| Formula | Functional | Theoretical smallest direct gap [eV] | experiment |
|---|---|---|---|
| NaCl-type baria | r2SCAN meta-GGA | 2.383 | smallest direct gap 3.98 eV (NaCl type, single crystal, 2 K, direct gap at X point) |